## (100) CaRuSn surface (P4/nmm, #129), slab thickness = 9.0 Å
LDA results
computed band gap: 0.00 eV

## ZnCdHg<sub>4</sub>S<sub>2</sub>Se<sub>4</sub> (Cm, #8)
LC-ωPBE results
remark: doubtful: it includes the strain energy of another functional's geometry
energy of mixing from CdHg2SSe2 and ZnHg2SSe2 in the Cmc21 structure: 4.294 meV/atom

## Cs2ThIBr5 (I4mm)
PBEsol results
volume: 40.0 Å³ per atom

## (010) Li<sub>3</sub>SbNi<sub>2</sub>O<sub>6</sub> surface (C2/m, #12), slab thickness = 4.5 Å
HSE06 results
net magnetic moment: 0.33 μB per atom